Mg3Sc4Hf in P4/mmm / DFT-HSE06 / density of electronic states g(E) within roughly 0.2 eV on either side of the Fermi level: 0.611 states/eV per atom
NiAs-type titanium monoselenide / DFT-HSE06 (remark: doubtful: the run may have ended in a false, metastable or unconverged electronic or spin state) / density of electronic states g(E) within roughly 0.2 eV on either side of the Fermi level: 0.355 states/eV per atom
ordered W0.5Mo0.5Al in Pmmm / WC / density of electronic states g(E) within roughly 0.2 eV on either side of the Fermi level: 0.644 states/eV per atom
RhPd5 in P4/mmm, -3% biaxial strain in the (100) plane, other dimensions held / r²SCAN+D3(BJ)-ATM / density of electronic states g(E) within roughly 0.2 eV on either side of the Fermi level: 1.753 states/eV per atom / ΔE vs. the undeformed cell: 41.28 meV per atom / avg. in-plane stress (+ = tension): -16.50 GPa